Calculated properties

SnS2 (space group Pnma), (101) surface by r2SCAN+rVV10 → γ_surf 0.25 J/m2
TiCoGa4Ge (space group P4/mmm), (100) slab, non-spin-polarized by r2SCAN meta-GGA → γ_surf 0.83 J/m2